First-principles data

Ba2Mg17 (R-3m) by DFT (r2SCAN) => B0 32 GPa
CaPd4In2Ga (R-3m) by DFT (r2SCAN) => B0 68 GPa
CuInF5 (C2/c) by DFT (r2SCAN) => B0 80 GPa
HfTa5Nb6 (Immm) by DFT (r2SCAN) => B0 176 GPa
CoNi2Zn3 (Cmmm) by DFT (r2SCAN) => B0 158 GPa
TiNbN2 (P4/mmm) by DFT (r2SCAN) => B0 312 GPa
C26H26Cd2N4O10 (P-1) by r²SCAN+rVV10 => B0 17 GPa
Y3ZnN (Cmcm) by DFT (r2SCAN) => B0 80 GPa
SrGe2 (R-3m) by DFT (r2SCAN) => B0 52 GPa
MgIr4B3 (Pmmm) by DFT (r2SCAN) => B0 250 GPa
Zn2GeSiN4 (P21) by DFT (r2SCAN) => B0 200 GPa
Ca5Pd2In (I4/mcm) by DFT (r2SCAN) => B0 38 GPa
PtAg2Zn5 (I4/mmm) by DFT (r2SCAN) => B0 124 GPa
Ti6Bi2N (P-3m1) by DFT (r2SCAN) => B0 114 GPa
WOCl4 (I4) by r²SCAN+rVV10 => B0 16 GPa
Nb3MnB7 (Cmcm) by DFT (r2SCAN) => B0 278 GPa